Calculated properties

We ran r²SCAN on r²SCAN+rVV10 geometries on a C atom (in C8H14HfNO; bonded to 3 H and O) of the adsorbed product of the step O-Hf(C5H5)(NMe2)2* + MeOH → O-Hf(C5H5)(NMe2)(OMe)* + HNMe2 (earlier: HfCp(NMe2)3 binds at O-H and loses NMe2 as HNMe2) on α-cristobalite SiO2(101) with 4.9 single silanols per nm² (coverage 0.61 per nm²) (remark: the product may have lower forms) and found that its Bader charge of C (ground state) is 0.56 e, its Bader charge of C (with the core hole, counting its charge) is -0.55 e and its adsorbate's gain of Bader electrons with the core hole (which overstates the charge transfer) is 0.08.
We ran r²SCAN on r²SCAN+rVV10 geometries on a C atom (in C2H6N; bonded to 3 H and N; one of 2 alike) of the adsorbed product of the step HfCp(NMe2)3 → Hf(C5H5)(NMe2)2* + NMe2* on clean Si(100)-p(2×2) with buckled dimers (0.85 nm⁻² coverage) (remark: the product may have lower forms) and found that its Bader charge of C (ground state) is 0.45 e, its Bader charge of C (with the core hole, counting its charge) is -0.76 e and its adsorbate's gain of Bader electrons with the core hole (which overstates the charge transfer) is 0.18.